DFT results

Ti2SiC (P63/mmc) was studied in r²SCAN, where its volume equals 12.9 Å³/atom.